Calculated properties

Within LAK on r2SCAN geometries, the P6₃mc phase of GaN with 1.39% of its gallium atoms replaced by lead (6.1×10²⁰ cm⁻³) (periodic array of neutral dopants, at the undoped r2SCAN lattice, no spin-orbit coupling) (remark: not checked against measurements) is found to have a mean energy of the minority-spin Pb s level in the conduction band (above the valence band edge) of 2.94 eV, a bottom of the minority-spin Pb s level in the conduction band (above the valence band edge) of 2.88 eV, a top of the minority-spin Pb s level in the conduction band (above the valence band edge) of 3.00 eV, a filling of the minority-spin Pb s level in the conduction band of 0.0 % and a share on Pb of the minority-spin Pb s level in the conduction band of 30 %.